Compound; Symmetry; Case; Method; Remark; Substitutional energy [eV]
Ta₃B₄; Immm; substitutional Sn impurity at the Ta site (Sn_Ta) (7-fold site), site fraction 1/15; HSE06; doubtful: it includes the strain energy of another functional's geometry; 5.6
KNaMg₂Bi₂; P4mm; substitutional Te impurity at the Bi site (Te_Bi) (site 1 of 2), site fraction 1/8; AM05; -; -0.4
PdIn; P6/mmm; Cd substituting for In (site 2 of 2), 1 in 18; PET-OMat-S (machine-learned potential); -; 0.4
Ruddlesden–Popper Sr₃Ti₂O₇; I4/mmm; substitutional Bi impurity at the Ti site (Bi_Ti), site fraction 1/8; r²SCAN; -; 9.2
Pd₁₃Te₃; Fd-3m; substitutional Cl impurity at the Te site (Cl_Te) (site 2 of 2), site fraction 1/6; r²SCAN; -; 1.6
TiTaGe; I4/mmm; substitutional Zr impurity at the Ta site (Zr_Ta), site fraction 1/10; LDA; doubtful: it includes the strain energy of another functional's geometry; 0.1
YVO3; Pnma; Cl substituting for O (5-fold site), 1 in 24; r²SCAN; -; 4.1
PtNi₂Si₃; R3m; substitutional Al impurity at the Si site (Al_Si) (site 1 of 3), site fraction 1/12; r²SCAN; -; -0.6
Ca2Zn3In; Cm; Ag substituting for In, 1 in 4; r2SCAN+SOC; doubtful: it includes the strain energy of another functional's geometry; 0.6
InSnTe; -; substitutional Sb impurity at the Sn site (Sb_Sn) in a sheet, site fraction 1/8; HSE06; doubtful: it includes the strain energy of another functional's geometry; 0.6
Sr₂HfTiO₆; C2/m; substitutional Sn impurity at the Ti site (Sn_Ti), site fraction 1/4; PBEsol; -; 4.5
HfZr₃S₄Se₄; P3; substitutional Sb impurity at the S site (Sb_S) (next to 1 Hf and 2 Zr), site fraction 1/12; PBEsol; doubtful: it includes the strain energy of another functional's geometry; 3.1
1T-VSe₂; -; substitutional I impurity at the Se site (I_Se), site fraction 1/18; r2SCAN+D3(BJ); doubtful: it includes the strain energy of another functional's geometry; 0.0
RhPd₃Te₆; R3; substitutional Se impurity at the Te site (Se_Te) (site 2 of 2), site fraction 1/18; PET-OMat-S (machine-learned potential); doubtful: it relaxed to a cell whose proportions differ from the given one's by over 8%; 0.1
Mg₃Pb₄S₃Se₄; Cm; substitutional Cl impurity at the Se site (Cl_Se) (site 4 of 4), site fraction 1/12; r²SCAN; -; -0.3
Ga₂AlN₃; P31m; substitutional Si impurity at the Ga site (Si_Ga) (site 1 of 2), site fraction 1/12; r²SCAN; -; 0.9
Y₂PtSi₃; P6/mmm; substitutional Zr impurity at the Y site (Zr_Y) (next to 12 Si), site fraction 1/8; HSE06; doubtful; 0.9
wurtzite-stannite Cu₂ZnSiS₄; -; substitutional Sn impurity at the Zn site (Sn_Zn), site fraction 1/4; LDA; doubtful: it includes the strain energy of another functional's geometry; 1.5
Ni₂AgTe₃; P-3m1; substitutional S impurity at the Te site (S_Te), site fraction 1/18; vdW-DF2; doubtful: it includes the strain energy of another functional's geometry; -0.5
Ta₅Si₃; Fmmm; substitutional Pb impurity at the Ta site (Pb_Ta) (11-fold site), site fraction 1/20; rVV10; doubtful: it includes the strain energy of another functional's geometry; 4.6
Cu₂GeSe₃; P31m; substitutional Si impurity at the Ge site (Si_Ge), site fraction 1/6; rMS-RPBEl; doubtful: it includes the strain energy of another functional's geometry; -0.3
InTe-II; -; substitutional Pb impurity at the In site (Pb_In), site fraction 1/16; r2SCAN+SOC; doubtful: it includes the strain energy of another functional's geometry; 0.1
Zr₅AlSn₃; P6₃/mcm; substitutional Si impurity at the Al site (Si_Al), site fraction 1/4; SG4; -; -1.3
CaHBr2; P-1; Cl substituting for Br (site 2 of 2), 1 in 16; HSE06; -; -0.4
GaAl₅N₄P₂; P3m1; substitutional As impurity at the P site (As_P) (next to 4 Al), site fraction 1/8; LDA; doubtful: it includes the strain energy of another functional's geometry; 0.9
Bi₃SbSe₃; P2₁/m; substitutional As impurity at the Bi site (As_Bi) (next to 1 Sb and 5 Se), site fraction 1/12; r2SCAN+rVV10; -; 0.8
chalcopyrite AgAlS₂; -; substitutional Hg impurity at the Al site (Hg_Al), site fraction 1/8; MACE-MPA-0+D3(BJ) (machine-learned potential); -; 3.1
Sn3Ge8Si; P3m1; P substituting for Ge (site 4 of 8), 1 in 24; r²SCAN; doubtful; 0.0
Nb₃Se₄; P6₃/m; substitutional Co impurity at the Nb site (Co_Nb), site fraction 1/12; HSE06; -; 1.2
Bi2InS4I; C2/m; Sb substituting for S (next to 1 Bi and 2 In), 1 in 24; r²SCAN; -; 2.5
BaCaSn₂O₆; Pmn2₁; substitutional N impurity at the O site (N_O) (site 1 of 4), site fraction 1/24; PBEsol; -; 5.1
AlB2-type VB₂; P6/mmm; substitutional Br impurity at the B site (Br_B), site fraction 1/16; WC; doubtful: it includes the strain energy of another functional's geometry; 9.6